titanium diselenide (space group R3m), element: Mg by r2SCAN+rVV10 => mean binding energy of magnesium atoms in the host's interstices 1.46 eV, average Mg insertion potential vs. Mg metal 0.73 V, volumetric swelling on magnesium uptake 6.5 %, moles of Mg atoms taken up per mole of host formula units 0.33, energy above competing phases after full Mg insertion 102 meV per atom
IrSiO4 (space group P21) by r2SCAN meta-GGA => D_calc 7.17 g/cm3, energy above the lowest-energy combination of other phases 103 meV per atom, cohesive energy 5.74 eV atom⁻¹, DOS at the Fermi level 0.26 per eV per atom
CoRuWTe6 (space group P63mc) by r2SCAN+rVV10 => enthalpy of formation -0.09 eV atom⁻¹
GaNbWS5 (space group P63mc) by r2SCAN+rVV10 => D_calc 5.62 g/cm3, energy above the lowest-energy combination of other phases 233 meV per atom, cohesive energy 4.99 eV atom⁻¹, DOS at the Fermi level 0.50 per eV per atom
Sb2Si3S6 (space group P-1) by r2SCAN+rVV10 => G 11 GPa, elastic modulus (E) 28 GPa
Y2MoN3 (space group Cmcm) by r2SCAN meta-GGA => atomic volume 13.2 Å³ per atom
As6F6 (space group R-3m) by r2SCAN+rVV10 => calculated minimum direct band gap 1.63 eV
GaSiBO5 (space group P21/c) by r2SCAN meta-GGA => enthalpy of formation -2.55 eV atom⁻¹
ordered Sr0.5Ca0.5HfO3 (space group Pmc21) by r2SCAN meta-GGA => G 98 GPa, elastic modulus (E) 246 GPa
Ba2CrRuO6 (space group R-3m) by r2SCANh => E_g (r2SCANh) 1.87 eV, E_g,dir − E_g (r2SCANh) 0.03 eV
Mn2AsTe (space group I4/mmm) by r2SCAN meta-GGA => D_calc 4.80 g/cm3, cohesive energy 3.34 eV atom⁻¹
RuBi3 (space group Pnma) by r2SCAN+rVV10 => enthalpy of formation 0.05 eV atom⁻¹
Ti5NbTe8 (space group Pm) by DFT (PBEsol) => G 44 GPa, elastic modulus (E) 110 GPa
MgBe4O5 (space group R3m) by r2SCAN meta-GGA => atomic volume 7.6 Å³ per atom
Ca3Pm3TlSnN2 (space group R-3m), (10-14) surface by r2SCAN+rVV10 => electron work function 2.21 eV
ordered Sn0.5Ge0.25Si0.25 (space group P2/m) by r2SCAN meta-GGA => enthalpy of formation 0.09 eV atom⁻¹
Sc2Ni3Si (10-11) surface (space group P63/mmc), nonmagnetic calculation by r2SCAN meta-GGA => electron work function 3.30 eV
V2CrTcNiAlB4 (001) surface (space group Pmm2) by r2SCAN meta-GGA => γ_surf 2.39 J m⁻²
LaFe4Ga8 (space group I4/mmm) by r2SCAN meta-GGA => D_calc 7.63 g/cm3, energy above the lowest-energy combination of other phases 52 meV per atom, cohesive energy 3.72 eV atom⁻¹, DOS at the Fermi level 0.39 per eV per atom
HfZn3 (space group P-3m1) by r2SCAN meta-GGA => atomic volume 15.9 Å³ per atom
Rb7TlGe7SiTe12 (space group R3) by r2SCAN+rVV10 => D_calc 4.74 g/cm3, energy above the lowest-energy combination of other phases 122 meV per atom, cohesive energy 3.03 eV atom⁻¹
K2LiTi5O12 (space group P1), start: HSE06 by spin-polarised G0W0@HSE06 (with r2SCAN+U's spin-orbit coupling added) => HSE06+G0W0 band gap with spin-orbit coupling 2.99 eV, conduction band edge spin splitting (HSE06+G0W0 with SOC) 2.38 eV, offset of the lowest unoccupied d level above the conduction band edge from HSE06-based G₀W₀ including spin-orbit coupling 2.40 eV
FeCuC (space group P3m1) by r2SCAN meta-GGA => net spin moment 0.00 μ_B/atom
ScCr2W2O3F9 (space group R32) by r2SCAN+U => atomic volume 13.2 Å³ per atom
α-quartz germania (space group P3121) by r2SCAN+U+rVV10 => enthalpy of formation -1.84 eV atom⁻¹ [experiment: formation enthalpy = -132.3 kcal/mol, or -1.912 eV/atom (hexagonal, α-quartz type, 298 K)]
B2 VRu (space group Pm-3m), nonmagnetic calculation by r2SCAN meta-GGA => enthalpy of formation -0.28 eV atom⁻¹
SrGa2BiAs (space group C2/m) by HSE06 with spin-orbit coupling => HSE06+SOC band gap 0.04 eV, signed inversion gap at the HSE06 level (positive if normal, negative if inverted) -0.67 eV
Ca3N2 (space group Pnma) by r2SCAN meta-GGA => enthalpy of formation -0.83 eV atom⁻¹ [experiment: Ca3N2 (hexagonal): formation enthalpy = -432 kJ/mol]
LaPtAu (space group P-62m) by r2SCAN meta-GGA => atomic volume 22.6 Å³ per atom
NbCrPt5 (space group I4/mmm) by r2SCAN meta-GGA => D_calc 17.43 g/cm3, energy above the lowest-energy combination of other phases 25 meV per atom, cohesive energy 6.04 eV atom⁻¹, DOS at the Fermi level 0.67 per eV per atom
CuTaWO7 (space group P1) by r2SCAN+rVV10 => net spin moment 0.00 μ_B/atom
strontium hexaluminate (10-10) surface (space group P63/mmc) by r2SCAN meta-GGA => ionization potential 5.65 eV